First-principles data

We ran SCAN on A15 trimolybdenum silicide and found that its density of states within about 0.2 eV of the Fermi energy is 0.435 states/eV per atom.
When tetragonal strontium diazenide (SrN$_2$) in I4/mmm is calculated with AM05, the density of states within about 0.2 eV of the Fermi energy is 0.521 states/eV per atom and the mean magnitude of the group velocity on the Fermi surface is 5.043 10⁵ m/s.
When Sr₂HfNbO₆ in No. 87 ((100) in-plane biaxial strain of -0.75%) is calculated with DFT (PBEsol), the density of states within about 0.2 eV of the Fermi energy is 0.236 states/eV per atom, the E$_{strain}$ is 1.677 meV/atom and the average in-plane normal stress (+ tensile, − compressive) is -2.561 GPa.
When monoclinic PdNi$_3$Ge$_2$Si$_2$ in Pm (uniaxial strain ε = +3% along [001]) is calculated with DFT (PBEsol), the density of states within about 0.2 eV of the Fermi energy is 0.322 states/eV per atom, the E$_{strain}$ is 3.517 meV/atom and the uniaxial normal stress (compression negative) is 3.017 GPa.
We ran RPBE on cubic HfRh$_3$ in Pm-3m (12 GPa) and found that its density of states within about 0.2 eV of the Fermi energy is 0.872 states/eV per atom and its mean magnitude of the group velocity on the Fermi surface is 4.340 10⁵ m/s.
When triclinic AuIn$_2$Sb$_2$ in P-1 is calculated with r2SCAN+D3(BJ), the density of states within about 0.2 eV of the Fermi energy is 0.344 states/eV per atom.
When AlB2-type yttrium diboride in P6/mmm is calculated with WC, the density of states within about 0.2 eV of the Fermi energy is 0.328 states/eV per atom and the mean magnitude of the group velocity on the Fermi surface is 6.009 10⁵ m/s.
When rhombohedral Nb$_2$Co$_3$Ag in R-3m is calculated with DFT (PBE), the density of states within about 0.2 eV of the Fermi energy is 1.559 states/eV per atom, the electron spin polarization in an energy window around E$_F$ is -19.44 % and the highest spin magnetic moment among all atomic sites is 1.316 μ_B.
As measured, unstrained AuCu3 (L1_2, Pm-3m) has a C11 of 187 GPa (single crystal, 298 K) and a C12 of 135 GPa (single crystal, 298 K). As measured, unstrained AuCu3 (Pm-3m) has a C44 of 66.3 GPa (single crystal). As measured, unstrained AuCu3 (fcc, Fm-3m) has a Young's modulus of 114.74 GPa (polycrystal). When L12 AuCu$_3$ in Pm-3m (fixed PdCu$_3$ cell) is calculated with DFT (r2SCAN), the density of states within about 0.2 eV of the Fermi energy is 0.263 states/eV per atom, the modulus of rigidity (Hill average) is 64.01 GPa, the E$_{VRH}$ is 173.9 GPa, the stiffness matrix element C11 is 253.9 GPa, the stiffness matrix element C12 is 180.8 GPa and the stiffness matrix element C44 is 93.16 GPa.
We ran DFT-LDA on Hf2ZrTiN4 in C2/m (+4.5% shear strain between [001] and [010]) and found that its density of states within about 0.2 eV of the Fermi energy is 0.359 states/eV per atom.
We ran WC+SOC on cubic NaPb$_3$ in Pm-3m (remark: doubtful: the k-mesh, or the interpolation on it, may be too coarse) and found that its density of states within about 0.2 eV of the Fermi energy is 0.530 states/eV per atom.
When monoclinic Co$_2$AgCu in Cm is calculated with BLYP, the density of states within about 0.2 eV of the Fermi energy is 0.889 states/eV per atom, the mean magnitude of the group velocity on the Fermi surface is 2.904 10⁵ m/s, the electron spin polarization in an energy window around E$_F$ is -64.24 % and the highest spin magnetic moment among all atomic sites is 1.577 μ_B.
We ran DFT (r2SCAN) on rhombohedral MoNbSi$_2$ in R-3m (fixed TaNbSi$_2$ cell) and found that its density of states within about 0.2 eV of the Fermi energy is 0.872 states/eV per atom and its mean magnitude of the group velocity on the Fermi surface is 3.922 10⁵ m/s.
We ran DFT-LDA on monoclinic CoNi$_3$Ge$_2$Si$_2$ in Pm (ε$_{biax}$ = +0.8% in the (010) plane) and found that its density of states within about 0.2 eV of the Fermi energy is 0.312 states/eV per atom.
When Hf2Zr2NbC3N2 in Imm2 (-4.5% biaxial strain in the (100) plane, other dimensions held) is calculated with DFT (r2SCAN), the density of states within about 0.2 eV of the Fermi energy is 0.224 states/eV per atom, the E$_{strain}$ is 113.7 meV/atom and the average in-plane normal stress (+ tensile, − compressive) is -37.05 GPa.
We ran DFT (r2SCAN) on tetragonal TaRu (starting from the P4/mmm structure) and found that its density of states within about 0.2 eV of the Fermi energy is 0.922 states/eV per atom and its mean magnitude of the group velocity on the Fermi surface is 5.111 10⁵ m/s.
When cubic LuAg$_2$In in Fm-3m is calculated with vdW-DF-C09, the density of states within about 0.2 eV of the Fermi energy is 0.360 states/eV per atom and the mean magnitude of the group velocity on the Fermi surface is 7.723 10⁵ m/s.
When MnAuAl4 in I422 (-0.75% uniaxial strain along [001]) is calculated with DFT (PBE), the density of states within about 0.2 eV of the Fermi energy is 0.375 states/eV per atom, the electron spin polarization in an energy window around E$_F$ is 7.77 %, the highest spin magnetic moment among all atomic sites is 2.250 μ_B and the uniaxial normal stress (compression negative) is -1.115 GPa.
We ran DFT (PBEsol) on cubic Y$_3$InP$_4$ in Pm-3m and found that its density of states within about 0.2 eV of the Fermi energy is 0.223 states/eV per atom, its modulus of rigidity (Hill average) is 48.70 GPa, its E$_{VRH}$ is 122.9 GPa, its stiffness matrix element C11 is 194.1 GPa, its stiffness matrix element C12 is 31.79 GPa and its stiffness matrix element C44 is 34.14 GPa.
We ran optB86b-vdW on Nb2Se5 in I4/mmm (at 4 GPa) and found that its density of states within about 0.2 eV of the Fermi energy is 0.475 states/eV per atom.
We ran WC on Heusler LiAg$_2$In in Fm-3m and found that its density of states within about 0.2 eV of the Fermi energy is 0.273 states/eV per atom and its mean magnitude of the group velocity on the Fermi surface is 12.60 10⁵ m/s.
We ran optB88-vdW on MgPtAgGa in F-43m and found that its density of states within about 0.2 eV of the Fermi energy is 0.335 states/eV per atom and its mean magnitude of the group velocity on the Fermi surface is 9.733 10⁵ m/s.
When hexagonal ordered Ta$_{0.5}$Nb$_{0.5}$C in P-6m2 (ε$_{biax}$ = -2.4% in the (0001) plane) is calculated with DFT-LDA, the density of states within about 0.2 eV of the Fermi energy is 0.722 states/eV per atom, the mean magnitude of the group velocity on the Fermi surface is 3.792 10⁵ m/s, the E$_{strain}$ is 27.13 meV/atom and the average in-plane normal stress (+ tensile, − compressive) is -16.75 GPa.
We ran DFT (r2SCAN) on rutile NbO2 in P42/mnm (at 3 GPa) and found that its density of states within about 0.2 eV of the Fermi energy is 0.444 states/eV per atom.
We ran PBEsol+SOC on hexagonal LaPd$_2$ in P6/mmm ((0001)-plane biaxial strain: +2%, cell clamped out of plane) and found that its density of states within about 0.2 eV of the Fermi energy is 0.607 states/eV per atom and its mean magnitude of the group velocity on the Fermi surface is 4.146 10⁵ m/s.
When tetragonal MnCoNi$_6$ in P4/mmm is calculated with DFT (r2SCAN), the density of states within about 0.2 eV of the Fermi energy is 0.876 states/eV per atom, the electron spin polarization in an energy window around E$_F$ is -64.47 % and the highest spin magnetic moment among all atomic sites is 3.526 μ_B.
We ran DFT (r2SCAN) on orthorhombic Pb$_3$Ga$_5$ in C222 and found that its density of states within about 0.2 eV of the Fermi energy is 0.426 states/eV per atom.
We ran r2SCAN+rVV10 on trigonal TaNF in P3m1 and found that its density of states within about 0.2 eV of the Fermi energy is 0.824 states/eV per atom and its mean magnitude of the group velocity on the Fermi surface is 2.290 10⁵ m/s.
When C15 ZrV2 in Fd-3m is calculated with PW91, the density of states within about 0.2 eV of the Fermi energy is 1.825 states/eV per atom.
We ran DFT (PBEsol) on tetragonal HfSi$_4$Ge$_5$ in I-4m2 and found that its density of states within about 0.2 eV of the Fermi energy is 0.238 states/eV per atom.
We ran DFT (PBE) on rhombohedral ordered Sn$_{0.25}$Si$_{0.25}$Ge$_{0.5}$ in R3m (ε$_{biax}$ = +1.6% in the (0001) plane) and found that its density of states within about 0.2 eV of the Fermi energy is 0.060 states/eV per atom, its E$_{strain}$ is 4.887 meV/atom and its average in-plane normal stress (+ tensile, − compressive) is 1.962 GPa.
When cubic TiNi$_2$In in Fm-3m is calculated with LAK, the density of states within about 0.2 eV of the Fermi energy is 0.815 states/eV per atom and the mean magnitude of the group velocity on the Fermi surface is 3.051 10⁵ m/s.